According to r²SCAN+rVV10 with HSE06 band edges, a Ti substitutional on Hf in 1T-HfS₂ has a number of unpaired electrons in the 0 charge state of 0.00 and a number of unpaired electrons in the -1 charge state of 1. At the r²SCAN+rVV10 with HSE06 band edges level, a F substitutional on S in 2H-SnS₂ shows a number of unpaired electrons in the +1 charge state of 0.00, a number of unpaired electrons in the 0 charge state of 1 and a number of unpaired electrons in the -1 charge state of 0.00. At the r²SCAN+rVV10 with HSE06 band edges level, a Rb-site vacancy in Rb₂Pt₃S₄ in Fmmm, orthorhombic (remark: further charges may be stable) shows a number of unpaired electrons in the 0 charge state of 1 and a number of unpaired electrons in the -1 charge state of 0.00. According to r²SCAN with HSE06 band edges, a Ni substitutional on Zr in La₄Zr₃O₁₂ in P1, triclinic (1a site at (0.84, 0.7, 0.46)) has a number of unpaired electrons in the +4 charge state of 2, a number of unpaired electrons in the +3 charge state of 1, a number of unpaired electrons in the +1 charge state of 1, a number of unpaired electrons in the 0 charge state of 0.00, a number of unpaired electrons in the -1 charge state of 1 and a number of unpaired electrons in the -2 charge state of 2. At the r²SCAN with HSE06 band edges level, N on O's site in SbO2F in Cc (site 4a at 0.24 0.38 0.26) shows a number of unpaired electrons in the +3 charge state of 0.00, a number of unpaired electrons in the +2 charge state of 1, a number of unpaired electrons in the +1 charge state of 0.00, a number of unpaired electrons in the 0 charge state of 1 and a number of unpaired electrons in the -1 charge state of 0.00. According to r²SCAN with HSE06 band edges, a vanadium-site vacancy in sulvanite (Cu₃VS₄) (remark: further charges may be stable) has a number of unpaired electrons in the +1 charge state of 0.00, a number of unpaired electrons in the 0 charge state of 1, a number of unpaired electrons in the -1 charge state of 2 and a number of unpaired electrons in the -2 charge state of 3. According to r²SCAN with HSE06 band edges, a Ga-site vacancy in CaGa₂O₄ in Pna2₁, orthorhombic (4a site at (0.15, 0.24, 0.35)) (remark: further charges may be stable) has a number of unpaired electrons in the +3 charge state of 0.00, a number of unpaired electrons in the +2 charge state of 1, a number of unpaired electrons in the +1 charge state of 0.00, a number of unpaired electrons in the -1 charge state of 0.00 and a number of unpaired electrons in the -3 charge state of 0.00. At the r²SCAN with HSE06 band edges level, an Al-site vacancy in cubic AlP (remark: further charges may be stable) shows a number of unpaired electrons in the +3 charge state of 0.00, a number of unpaired electrons in the +1 charge state of 0.00, a number of unpaired electrons in the -1 charge state of 2, a number of unpaired electrons in the -2 charge state of 1 and a number of unpaired electrons in the -3 charge state of 0.00. According to r²SCAN with HSE06 band edges, H at an interstitial site in tetragonal As₂O₅ (remark: further charges may be stable) has a number of unpaired electrons in the +1 charge state of 0.00 and a number of unpaired electrons in the 0 charge state of 1. At the r²SCAN with HSE06 band edges level, O vacancy in HfSiO4 in I41/amd (remark: further charges may be stable) shows a number of unpaired electrons in the +2 charge state of 0.00, a number of unpaired electrons in the +1 charge state of 1 and a number of unpaired electrons in the 0 charge state of 0.00. At the r²SCAN with HSE06 band edges level, a La substitutional on Ca in NaCa₂Si₃O₈(OH) in P1̄, triclinic (2i position, fractional coordinates 0.36, 0.9, 0.14) (remark: further charges may be stable) shows a number of unpaired electrons in the +1 charge state of 0.00 and a number of unpaired electrons in the 0 charge state of 1. According to r²SCAN+rVV10 with HSE06 band edges, a P-on-In antisite defect in CuPt-ordered In₂AsP (3a site at (0, 0, 0)) has a number of unpaired electrons in the +2 charge state of 0.00, a number of unpaired electrons in the +1 charge state of 1 and a number of unpaired electrons in the 0 charge state of 0.00. At the r²SCAN with HSE06 band edges level, a F substitutional on O in Ti(SeO₃)₂ in P2₁/c, monoclinic (site multiplicity 4, Wyckoff letter e, coordinates 0.1 0.05 0.75) shows a number of unpaired electrons in the +1 charge state of 0.00, a number of unpaired electrons in the 0 charge state of 1 and a number of unpaired electrons in the -1 charge state of 0.00. According to r²SCAN with HSE06 band edges, a Ca-site vacancy in Ca₃Si₈P₁₄ in P2₁/c, monoclinic (site multiplicity 4, Wyckoff letter e, coordinates 0.33 0.15 0.83) (remark: further charges may be stable) has a number of unpaired electrons in the 0 charge state of 0.00, a number of unpaired electrons in the -1 charge state of 1 and a number of unpaired electrons in the -2 charge state of 0.00. At the r²SCAN+rVV10 with HSE06 band edges level, a Sc substitutional on Mg in MgInAlTe₄ in I4̄, tetragonal shows a number of unpaired electrons in the +1 charge state of 0.00, a number of unpaired electrons in the 0 charge state of 1 and a number of unpaired electrons in the -1 charge state of 0.00. At the r²SCAN with HSE06 band edges level, a K substitutional on Ba in Ba₃HfF₁₀ in Cmcm, orthorhombic (Wyck. 4c, x/a = 0, y/b = 0.11, z/c = 0.25) (remark: further charges may be stable) shows a number of unpaired electrons in the 0 charge state of 1 and a number of unpaired electrons in the -1 charge state of 0.00.